{"compound": "MgBeSn2P2As2", "space_group": "#1", "method": "hybrid DFT (HSE06)", "ΔE_f [eV atom⁻¹]": -0.3}
{"compound": "CsLiAg2Br4", "space_group": "I222", "method": "DFT (r2SCAN)", "m_e* [m0]": 0.50}
{"compound": "ZrSiC2", "space_group": "#156", "method": "DFT (LDA)", "remark": "without LO-TO splitting", "maximum zone-center phonon frequency (no LO-TO splitting) [1/cm]": 774}
{"compound": "Na2Li2CaP2", "space_group": "R-3m", "method": "DFT (PBEsol)", "low-frequency dielectric constant": 16}
{"compound": "Hg6S5Se", "space_group": "#12", "method": "DFT (r2SCAN)", "DOS within ~0.4 eV of E_F [states/eV per atom]": 0.381}
{"compound": "Ag2HgGeS2Te2", "space_group": "#5", "system": "uniaxially strained by -1.5% along [010]", "method": "MACE-MPA-0 (machine-learned potential)", "remark": "without LO-TO splitting", "maximum zone-center phonon frequency (no LO-TO splitting) [1/cm]": 301}
{"compound": "ScLa", "space_group": "P-3m1", "method": "DFT (r2SCAN)", "average volume per atom [Å³ per atom]": 31}
{"compound": "ordered Mg0.5Cd0.25Hg0.25Te", "space_group": "#156", "system": "(0001) in-plane biaxial strain of -1%", "method": "SevenNet-l3i5+D3(BJ) (machine-learned potential)", "remark": "without LO-TO splitting", "maximum zone-center phonon frequency (no LO-TO splitting) [1/cm]": 248}
{"compound": "In3ScO6", "space_group": "#148", "method": "DFT (r2SCAN)", "low-frequency dielectric constant": 13}
{"compound": "BaNiF6", "space_group": "R-3m", "system": "+2% uniaxial strain along [1-100]", "method": "SevenNet-0+D3(BJ) (machine-learned potential)", "E_strain [meV per atom]": 0.762, "uniaxial tensile stress (negative in compression) [GPa]": 0.869}
{"compound": "Y3AsBi2", "space_group": "#164", "method": "hybrid DFT (HSE06)", "remark": "without LO-TO splitting", "maximum zone-center phonon frequency (no LO-TO splitting) [1/cm]": 189}
{"compound": "Mg3Hg3S4Te2", "space_group": "#156", "method": "MS0", "remark": "doubtful: the gap is so narrow that the bands may be crossed or inverted", "calculated E_gap [eV]": 0.1}
{"compound": "MgMoAu2", "space_group": "#123", "method": "TM", "calculated E_gap [eV]": 0.0}
{"compound": "CaZrBi2", "space_group": "#166", "method": "HSE12s", "average volume per atom [Å³ per atom]": 30}
{"compound": "HfCu3", "space_group": "#221", "method": "optB88-vdW", "ΔE_f [eV atom⁻¹]": 0.1}
{"compound": "Ba2HgP2", "space_group": "#139", "method": "BLYP", "minimum optical phonon frequency ω_min at the Γ point (imaginary modes negative) [1/cm]": 38.03}
{"compound": "PtAu2", "space_group": "#12", "method": "DFT (r2SCAN)", "remark": "without LO-TO splitting", "maximum zone-center phonon frequency (no LO-TO splitting) [1/cm]": 159}
{"compound": "ordered In0.8Ga0.2P", "space_group": "#82", "method": "DFT (r2SCAN)", "unit cell dimension a [Å]": 9.187, "c-axis length [Å]": 5.817, "crystallographic density D_x [g cm⁻³]": 4.625, "avg. NN distance r_NN [Å]": 2.462}
{"compound": "LaTiNi2Zn", "space_group": "#119", "method": "SevenNet-l3i5 (machine-learned potential)", "elastic stiffness constant C44 [GPa]": 19.91, "ν_H": 0.416, "longitudinal wave velocity of the polycrystalline aggregate [km s⁻¹]": 4.422, "v_t (polycrystal) [km s⁻¹]": 1.675, "Debye temperature (elastic) [K]": 217.6}
{"compound": "LaAuO2", "space_group": "#166", "system": "at a pressure of 8 GPa", "method": "DFT (r2SCAN)", "remark": "without LO-TO splitting", "maximum zone-center phonon frequency (no LO-TO splitting) [1/cm]": 686}
{"compound": "SrCaAuSb", "space_group": "#216", "method": "TASK", "remark": "doubtful", "m_e* [m0]": 0.20}
{"compound": "cubic barium chloride", "method": "DFT (PBEsol)", "Tr(κ_L)/3 at 300 K [W/m·K]": 3.129, "directionally averaged lattice thermal conductivity at 300 K without isotope scattering [W/m·K]": 3.160}
{"compound": "SrMgPt2Ga4", "space_group": "Amm2", "method": "WC", "DOS within ~0.2 eV of E_F [states/eV per atom]": 0.327}
{"compound": "V4GaGe", "space_group": "#123", "system": "(001) in-plane biaxial strain of +1%", "method": "hybrid DFT (HSE06)", "calculated E_gap [eV]": 0.0}